DFT results

BaSrTi₂O₆ (P4/mmm, #123), +3% biaxial strain parallel to (001) | rigid-ion Morse (force field) | strain energy: 14.71 meV per atom | avg. in-plane stress (+ = tension): 6.049 GPa
NbMo₃S₈ (Imm2, #44) | GFN1-xTB (tight binding) | DOS within ~0.4 eV of EF: 0.313 states/eV per atom
BaCaHf₂O₆ (Pmm2, #25) | DFT-PBEsol (remark: doubtful) | mh* (harmonic average over directions): 1.512 m0
W₂Mo₂Se₃Te₅ (P3m1, #156) | rev-vdW-DF2 | mh* (harmonic average over directions): 1.815 m0
AgCu₂Al₃ (P2/m, #10), +0.75% [100]/[010] shear strain | DFT-PBEsol | DOS within ~0.2 eV of EF: 0.314 states/eV per atom | strain energy: 0.079 meV per atom
CuAlSSe (Cc) | DFT-PBE | computed direct gap Eg,dir: 1.096 eV
Ni₃Cu₃Sn₂ (R3̄m, #166), at a pressure of 16 GPa | DFT-PBE | length of lattice vector a: 4.123 angstrom | lattice constant c: 20.41 angstrom | calculated density: 10.02 g/cm^3 | mean nearest-neighbour (NN) spacing: 2.517 angstrom | minimum first-shell distance around Sn: 2.511 angstrom | longest center-to-vertex distance in the Sn coordination polyhedron: 2.952 angstrom
Ga₆P₅As (P3m1, #156), in the In₆P₅As lattice | PBEsol+D3 | computed VBM–CBM gap: 0.0 eV
Mg₅ZnO₆ (Cm, #8) | SevenNet-0 (machine-learned potential) | formation energy from the elements: -2.5 eV atom⁻¹
ordered EuGa₀.₅Al₁.₅ (R3̄m, #166) | DFT-PBEsol | formation energy from the elements: -0.5 eV atom⁻¹
hexagonal GaS, +3% biaxial strain parallel to (0001) | PET-MAD-S 1.6+D3(BJ) (machine-learned potential) | lowest zone-center optical phonon frequency (negative if imaginary): 25.70 1/cm
CoPd (P3m1, #156), -1% biaxial strain parallel to (112̄0) | MEAM (force field) | volume per atom: 13 Å³/atom